Simulation summary

r2SCAN+rVV10 on rescaled rev-vdW-DF2 geometries run on stepped Rh(211) with one Rh atom at a depth of 0.7 Å replaced by Sb (remark: the same calculation in rev-vdW-DF2 missed its lab check on pure metals; the slab may have a lower magnetic state) finished: substitution energy of Sb for Rh (Sb referenced to gas-phase SbH3 minus 3/2 H2, Rh to solid Rh) = -3.57 eV, E_seg (vs. equivalent site 4.5 Å deep, negative when this site is preferred) = -1.91 eV
rev-vdW-DF2 run on substitutional Ti at a top-layer Sc site of the Sc-terminated ScSi(010) surface, axes c < a < b (remark: this method missed its lab check on pure metals) finished: substitutional energy of Ti at the Sc site (μ_Ti and μ_Sc from the pure solids) = 0.79 eV, E_seg (vs. equivalent site 4.8 Å deep, negative when this site is preferred) = 0.34 eV